Computed values

| Formula | Space group | Case | Method | Computed energy band gap [eV] |
|---|---|---|---|---|
| RuPSe | P21/c, #14 | under an applied pressure of 6 GPa | N12-SX | 0.9 |
| CaNiN | P42/mmc, #131 | - | PBEsol+DMFT | 0.0 |
| MgCdSe2 | R3m, #160 | -3.6% uniaxial deformation along [0001] | PBEsol | 1.2 |
| Cs2RbKCl4 | P2/m | - | DD-RSH-CAM | 8.7 |